DFT results

[a mean-field microkinetic model on RPBE//rev-vdW-DF2 (worse than guessing on published processes)] thermal ALD of PtSi on Si-terminated PtSi(011) (axes b < a < c) from Pt(CH3)2(CO)2, then SiHCl3, then H2, doses: 10 Pa for 2 s then 100 Pa for 10 s then 100 Pa for 10 s, with 5 s purges (remark: this model missed its lab check; growth from the precursor alone may be false; the model has no sink for the precursor's carbon, so any that stays limits growth; saturation is unsure, as dense layers rebuild the surface; no growth of PtSi, with solid C favoured; that may be false, as this functional puts deposition too far uphill; not yet steady): net Pt deposition per ALD cycle at 300 °C = 0.013 atoms/nm², net Si deposition per ALD cycle at 300 °C = 0.0065 atoms/nm²